r2SCAN predicts that Ag<sub>2</sub>F<sub>3</sub> (space group R-3c) (initial symmetry R-3) has a volume per atom of 14.4 Å³ per atom.
vdW-DF2 gives BaSn<sub>2</sub>Te<sub>3</sub> (space group P-3m1) (+1.2% [0001] uniaxial strain) a theoretical bandgap energy of 0.82 eV.